Simulation summary

According to HISS, LaPt2Si2 (I4/mmm) has a volume of 18.1 Å³/atom.
At the PET-OMAD-S (machine-learned potential) level, Al2AsSb (Pmn21) shows a lowest optical phonon at the zone centre (negative if imaginary) of 46.05 cm⁻¹, a mean lattice thermal conductivity at 300 K of 23.35 W/(m K) and a mean lattice thermal conductivity at 300 K with a single isotope of each element of 23.62 W/(m K).